Calculated properties

Y at the Σ9 symmetric tilt grain boundary with [1-10] tilt axis and (221) habit plane in fcc Cu (Cu substitutional site, 1.6 Å off the boundary plane, 1 solute/0.77 nm²) was studied in DFT-r2SCAN (remark: this method missed its lab check), where its segregation energy from a substitutional site in bulk Cu (negative if bound) equals -0.61 eV.